Computed values

Calculations on a sheet of NbSn2S6 [P-31m] (2 layers) with mBEEF yield a density of states within about 0.2 eV of the Fermi energy of 0.200 states/eV per atom.